Calculations on the H⁺-consuming complexation of aqueous [Hf(OH)4(H2O)2] by H2PO2⁻ yielding [Hf(H2PO2)(OH)3(H2O)2] and H2O (ligand, in any protonation state: hypophosphite) with r²SCAN-D4/SMD//B3LYP-D4 with 12 explicit outer waters (remark: not checked against measurements, and ωB97M-V/SMD's mean absolute error on binding constants is 1.8 log units) yield a decimal logarithm of the equilibrium constant K at 25 °C of 5.8. With LC-ωPBE-D3(BJ)/SMD//B3LYP-D4 with no outer waters and a literature proton hydration energy, we obtain for the aqueous equilibrium [Hf(OH)4(H2O)2] + H2NSO3⁻ + H⁺ ⇌ [Hf(H2NSO3)(OH)3(H2O)2] + H2O (ligand, in any protonation state: sulfamate) (remark: not checked against measurements, and ωB97M-V/SMD's mean absolute error on binding constants is 8.1 log units) a decimal logarithm of the equilibrium constant K at 25 °C of 7.8. Calculations on the ligand-exchange equilibrium [Si(C2H4NO2)(OH)3] + C2H5NO2 ⇌ [Si(C2H4NO2)2(OH)2] + H2O in water (ligand, in any protonation state: glycinate) with ωB97M-V/SMD//B3LYP-D4 with no outer waters (remark: not checked against measurements, and ωB97M-V/SMD's mean absolute error on binding constants is 8.1 log units) yield a decimal logarithm of the equilibrium constant K at 25 °C of 1.5 and a standard Gibbs free energy of reaction at 25 °C of -8.4 kJ/mol. Calculations on the equilibrium in water between reactants [WO2Cl(OH)2(H2O)]⁻ + Cl⁻ + H⁺ and products [WO2Cl2(OH)(H2O)]⁻ + H2O with DLPNO-CCSD(T)/CBS//B3LYP-D4 plus ωB97M-V/SMD solvation with no outer waters and a literature proton hydration energy (remark: not checked against measurements, and ωB97M-V/SMD's mean absolute error on binding constants is 8.1 log units) yield a decimal logarithm of the equilibrium constant K at 25 °C of 7.3. With PBE0-D3(BJ)/SMD//B3LYP-D4 with no outer waters, we obtain for [TiO(H2O)5]^2+ + NH3 <=> [TiO(NH3)(H2O)4]^2+ + H2O (aqueous) (remark: not checked against measurements, and ωB97M-V/SMD's mean absolute error on binding constants is 8.1 log units) a decimal logarithm of the equilibrium constant K at 25 °C of 6.0. With DLPNO-CCSD(T)/CBS//B3LYP-D4 plus ωB97M-V/SMD solvation with no outer waters and a literature proton hydration energy, we obtain for the aqueous equilibrium [Sn(OH)4(H2O)2] + NO3⁻ + H⁺ ⇌ [Sn(NO3)(OH)3(H2O)2] + H2O (ligand, in any protonation state: nitrate) (remark: not checked against measurements, and ωB97M-V/SMD's mean absolute error on binding constants is 8.1 log units) a decimal logarithm of the equilibrium constant K at 25 °C of 2.2. Calculations on the aqueous complexation of [Ge(OH)4] by H2O2 to produce [Ge(HO2)(OH)3(H2O)] (ligand, in any protonation state: peroxide) with DLPNO-CCSD(T)/CBS//B3LYP-D4 plus ωB97M-V/SMD solvation with no outer waters (remark: not checked against measurements, and ωB97M-V/SMD's mean absolute error on binding constants is 8.1 log units) yield a decimal logarithm of the equilibrium constant K at 25 °C of -7.2. Calculations on the reaction of [WO3(OH)]⁻ with H4SiO4 in water to give [WO3(H3SiO4)]⁻ and H2O (ligand, in any protonation state: silicate) with ωB97M-V/SMD//B3LYP-D4 with 12 explicit outer waters plus a DLPNO-CCSD(T) correction found without them (remark: not checked against measurements, and ωB97M-V/SMD's mean absolute error on binding constants is 1.8 log units) yield a decimal logarithm of the equilibrium constant K at 25 °C of 2.8. Calculations on the aqueous-phase ligand substitution step [Hf(OH)6]²⁻ + H⁺ + Cl⁻ ⇄ [HfCl(OH)5]²⁻ + H2O with LC-ωPBE-D3(BJ)/SMD//B3LYP-D4 with no outer waters and a literature proton hydration energy (remark: not checked against measurements, and ωB97M-V/SMD's mean absolute error on binding constants is 8.1 log units) yield a decimal logarithm of the equilibrium constant K at 25 °C of 16.7. With ωB97M-V/SMD//B3LYP-D4 with no outer waters, we obtain for the ligand-exchange equilibrium [Ta(O2)(OH)3(H2O)2] + H2O2 ⇌ [Ta(O2)2(OH)(H2O)3] + H2O in water (ligand, in any protonation state: peroxide) (remark: not checked against measurements, and ωB97M-V/SMD's mean absolute error on binding constants is 8.1 log units) a decimal logarithm of the equilibrium constant K at 25 °C of -0.3 and a standard Gibbs free energy of reaction at 25 °C of 1.5 kJ/mol. With LC-ωPBE-D3(BJ)/SMD//B3LYP-D4 with no outer waters and a literature proton hydration energy, we obtain for the aqueous ligand substitution [Hf(OH)4(H2O)2] + H⁺ + Cl⁻ → [HfCl(OH)3(H2O)2] + H2O (remark: not checked against measurements, and ωB97M-V/SMD's mean absolute error on binding constants is 8.1 log units) a decimal logarithm of the equilibrium constant K at 25 °C of 12.7. With PBE0-D3(BJ)/SMD//B3LYP-D4 with 12 explicit outer waters, we obtain for the reaction [Zr(OH)4(H2O)2] + C2H6O2 ⇌ [Zr(C2H5O2)(OH)3(H2O)] + 2 H2O in aqueous solution (ligand, in any protonation state: ethylene glycol) (remark: not checked against measurements, and ωB97M-V/SMD's mean absolute error on binding constants is 1.8 log units) a decimal logarithm of the equilibrium constant K at 25 °C of 2.3. With ωB97M-V/SMD//B3LYP-D4 with no outer waters, we obtain for the aqueous equilibrium [SnF3(OH)(H2O)2] + HF ⇌ [SnF4(H2O)2] + H2O (remark: not checked against measurements, and ωB97M-V/SMD's mean absolute error on binding constants is 8.1 log units) a decimal logarithm of the equilibrium constant K at 25 °C of 5.8 and a standard Gibbs free energy of reaction at 25 °C of -33.2 kJ/mol. With DLPNO-CCSD(T)/CBS//B3LYP-D4 plus ωB97M-V/SMD solvation with no outer waters, we obtain for the aqueous equilibrium [TiO(C2O4)(OH)2]²⁻ + C2H2O4 ⇌ [Ti(C2O4)2(OH)2]²⁻ + H2O (ligand, in any protonation state: oxalate) (remark: not checked against measurements, and ωB97M-V/SMD's mean absolute error on binding constants is 8.1 log units) a decimal logarithm of the equilibrium constant K at 25 °C of 14.1. Calculations on the H⁺-consuming complexation of aqueous [TaO(OH)3(H2O)2] by CH3O3S⁻ yielding [Ta(CH3O3S)(OH)4(H2O)] and H2O (ligand, in any protonation state: methanesulfonate) with r²SCAN-D4/SMD//B3LYP-D4 with no outer waters and a literature proton hydration energy (remark: not checked against measurements, and ωB97M-V/SMD's mean absolute error on binding constants is 8.1 log units) yield a decimal logarithm of the equilibrium constant K at 25 °C of 5.2. Calculations on the reaction of [TeOF4(OH)]⁻ with HF in water to give [TeOF5]⁻ and H2O with r²SCAN-D4/SMD//B3LYP-D4 with 12 explicit outer waters (remark: not checked against measurements, and ωB97M-V/SMD's mean absolute error on binding constants is 1.8 log units) yield a decimal logarithm of the equilibrium constant K at 25 °C of -5.1.